Calculated properties

Task: estimate the PBEsol result for Ta_Au at the 60° 1/2⟨110⟩ dislocation in Au (Fm-3m, No. 225) (b = 1/2⟨110⟩, line direction ⟨110⟩, slip plane (111), defect spacing of 8.7 Å along the line).
Answer: shortest interatomic distance to Ta in the bulk crystal 2.84 angstrom and Löwdin charge of Ta in the bulk -0.16 e